{"formula": "polar orthorhombic (Pca21) ZrO2 with Sr on 6.25% of the cation sites and Mo on 6.25% of the cation sites", "case": "stress-free, one quasi-random Zr28Sr2Mo2O64 cell, uniform polarization reversal with the polar and spacer layers swapping roles", "xc": "r2SCAN+rVV10", "remark": "this method missed its lab check; real films switch at far lower fields", "intrinsic coercive field from the path's steepest slope (forward) [MV/cm]": 7.7, "intrinsic coercive field from the path's steepest slope (backward) [MV/cm]": 6.4}
{"formula": "non-crystalline In–Ga–Zn oxide with [In]:[Ga]:[Zn] = 2:3:1", "case": "O atom (bonded to 1 Ga and 3 Zn; 3.09 Å from the defect) at an O vacancy (charge 0; the missing O was bonded to 1 In and 2 Ga; nearest metals In at 1.3 Å, Ga at 1.8 Å, Ga at 2.4 Å, In at 3.3 Å and Zn at 3.5 Å)", "xc": "HSE06 on r2SCAN geometries", "remark": "such values missed their lab check; a learned potential made the glass", "quadrupole coupling C_Q of ¹⁷O [MHz]": 3.36}
{"formula": "gaseous AlCl2(SMe)", "case": "name: dichloro(methanethiolato)aluminium", "xc": "binary-encounter-Bethe (BEB) theory on G0W0 levels//ωB97X-D3(BJ)", "remark": "this method missed its lab check", "peak total electron-impact ionization cross section [Å²]": 16.3}
{"formula": "1T-HfS₂", "sg": "P3̄m1", "case": "Hf-site Co", "xc": "r2SCAN+rVV10 with HSE06 band edges", "remark": "less sure for a partly filled d or f shell; this method missed its lab check", "transition level above valence band (0/-1) [eV]": 0.34, "transition level below conduction band (0/-1) [eV]": 1.52}
{"formula": "Al(C₂H₅)₂Br* splitting into Al(C₂H₅)Br* and C₂H₅* on the (110) facet of D0₂₃-ZrAl₃, Al-terminated", "xc": "RPBE//rev-vdW-DF2", "remark": "no saddle, as the path falls straight to the products; the top lies below the separated reactants or products", "energy of the proposed path's top above the adsorbed reactant [eV]": -0.04, "energy of the proposed path's top relative to the gas-phase reactant [eV]": -0.57}
{"formula": "dangling bond of N3≡Ga• type near the SiO₂ interface with both polar faces of Al₀.₂₅Ga₀.₇₅N", "case": "0.6 Å into the Al0.25Ga0.75N from interface 1, the metal face, (0001), of Al0.25Ga0.75N against SiO2, total charge 0, reaction: Ga• + HCl → Ga-Cl + H", "xc": "RPBE", "remark": "one path at one site in one model; may include a change elsewhere in the stack; not checked against measurements", "reaction energy from separated reactants to separated products [eV]": 0.79}
{"formula": "I transfer to the surface (AlI₃* → AlI₂* + I*) on the Al-terminated Al₃Ti(110) slab with a preadsorbed Ti layer of 17.9 atoms nm⁻²", "case": "1.4 nm² cell", "xc": "optB88-vdW//rev-vdW-DF2", "remark": "the same calculation in rev-vdW-DF2 missed its lab check on clean surfaces' barriers; the surface itself rearranges; the program warned about an electronic state; the saddle is mainly another motion than the bond's breaking; the clean surface's value is doubtful; further bonds break past the saddle; it binds differently on the clean surface", "energy of the transition state less that on the clean surface, both relative to the gas [eV]": -2.01}
{"formula": "BP (F-43m) with Se replacing 1.56% of the P atoms (6.7×10²⁰ cm⁻³)", "case": "periodic array of neutral dopants, at the undoped r2SCAN lattice", "xc": "r²SCAN", "remark": "the same calculation in HSE06 missed its lab check", "change from spin-orbit coupling in the optical effective mass (undoped host with as many electrons in rigid bands) [%]": 0.0}
{"formula": "reaction Hf(CH3)2Cp2* → Hf(CH2)(CH3)Cp2* + H* on Hf/N-terminated HfN(100)", "xc": "RPBE//rev-vdW-DF2", "remark": "the barrier may be too low, as DFT didn't follow the whole path", "energy of the transition state relative to the gas-phase reactant [eV]": 1.56}
{"formula": "a free-standing (0001) film of 7 cation layers cut from wurtzite (P63mc) ZnO", "case": "2×2 cell, with 2 × (OH⁻ added on the positive face and H⁺ added on the negative face), doped with 1 In for Zn and 1 N for O per 36 Å² cell, dopants in the outermost cation layer at the polarization's negative face", "xc": "r2SCAN+rVV10", "remark": "not checked against measurements", "mean change on doping in the bond vectors of cation layer 7 (counted from the polarization's positive face) [Å]": 0.13}
{"formula": "reaction Rh(EtCp)(cod)* → Rh(cyclo[C(CHCH3)CHCHCHCH])(cod)* + H* on Rh(100)", "case": "cod: 1,5-cyclooctadiene", "xc": "rev-vdW-DF2", "remark": "this method missed its lab check; an adsorbed state has a lower form, perhaps behind a barrier", "activation barrier from the adsorbed reactant [eV]": 0.23}
{"formula": "the aqueous cleavage of the Si-Si bond of SiF2-Si on an edge of a ten-atom cage cut from silicon and capped with H, as on a (100) face (a cluster model of silicon) by F⁻ with NH4⁺", "case": "3 further explicit waters, etchant at 1 mol/L, its parts already together, associative path", "xc": "PBE0-D3(BJ)/SMD//B3LYP-D4", "remark": "this method missed its lab check", "Gibbs energy of the reactant complex relative to the separated reactants (25 °C) [kJ/mol]": 24.0, "Gibbs energy of the first transition state relative to the separated reactants (Si-F forms, 25 °C) [kJ/mol]": 29.9, "Gibbs energy of the first intermediate relative to the separated reactants (adduct, 25 °C) [kJ/mol]": -1.5, "Gibbs energy of the second intermediate relative to the separated reactants (with the bond broken and a new group on the center, 25 °C) [kJ/mol]": 48.5, "Gibbs energy of the third intermediate relative to the separated reactants (with the bond broken and a new group on the center, 25 °C) [kJ/mol]": 38.1, "Gibbs energy of the fourth transition state relative to the separated reactants (H transfer, 25 °C) [kJ/mol]": 40.9}
{"formula": "hydroxylated (101) surface of α-cristobalite SiO₂ with 4.9 single silanol groups nm⁻²", "case": "etch step (*O)2SiF2 + HF(g) + NH3(g) → (*O)SiF3 + *OH + NH3(g) (HF breaking the Si-O back bond, with NH3 as the proton's relay; once the site has reacted with 1 HF), 1.63 nm² cell", "xc": "r2SCAN+rVV10", "remark": "not checked against measurements", "reaction energy (from the separated reactants to the separated products) [eV]": -0.43, "reaction energy (from the separated reactants to the separated products, at the best site found) [eV]": -0.50, "reaction energy (from the separated reactants to the adsorbed products, before desorption) [eV]": -1.20, "desorption energy of the gaseous product [eV]": 0.77}
{"formula": "O vacancy with added NH near the interface of SiO2 on Si(001) (model 2)", "case": "0.8 Å into the Si from interface 1", "xc": "HSE06", "remark": "one site in one model; not checked against measurements", "passivation reaction energy (negative if exothermic) exchanging atoms with N2 molecules and H2 molecules (Fermi level at mid-gap of Si) [eV]": -1.42, "passivation reaction energy (negative if exothermic) from NH3, releasing H2 (Fermi level at mid-gap of Si) [eV]": -0.31}
{"formula": "decomposition COOH* → CO* + OH* on Si/Ti-terminated C54-structured TiSi₂(131) (axes a < b < c)", "xc": "r2SCAN+rVV10//rev-vdW-DF2", "remark": "the same calculation in rev-vdW-DF2 missed its lab check", "activation barrier from the adsorbed reactant [eV]": 0.53}
{"formula": "amorphous In-Ga-Zn oxide (In:Ga:Zn = 1:4:1)", "case": "In atom (bonded to 5 O; 3.96 Å from the defect) at an O vacancy (charge 0; the missing O was bonded to 1 In and 2 Ga; nearest metals Ga at 1.8 Å, In at 1.8 Å, Ga at 2.6 Å, Ga at 3.3 Å and Ga at 3.3 Å)", "xc": "LAK on r2SCAN geometries", "remark": "such values missed their lab check, which had only other elements; a learned potential made the glass", "quadrupole coupling C_Q of ¹¹⁵In [MHz]": -155}